| Formula | Theory | Remark | Result |
|---|---|---|---|
| non-crystalline Ta2O5-SiO2-Nb2O5 (molar ratio 39.1:49.6:11.3) | r2SCAN+rVV10 | a learned potential made the glass | mean Born charge (Nb) 5.74 e; mean Born charge (O) -2.23 e; mean Born charge (Si) 3.88 e; mean Born charge (Ta) 5.86 e |
| non-crystalline SnO2-GeO2-In2O3 (molar ratio 57.1:33:9.9) | r2SCAN+rVV10 | a learned potential made the glass | mean Born charge (Ge) 3.69 e; mean Born charge (In) 3.44 e; mean Born charge (O) -2.02 e; mean Born charge (Sn) 4.10 e |